Computed values

We ran r²SCAN on the 119Sn Mössbauer spectrum of Sr2Rh4Sn3 (space group Cmce) and found that its mean isomer shift against CaSnO3 or SnO2 is 1.67 mm/s. We ran r2SCAN+rVV10 on Sn-119 Mossbauer data on ordered SnI1.75Br0.25 (space group P3m1, No. 156) and found that its mean isomer shift against CaSnO3 or SnO2 is 4.08 mm/s.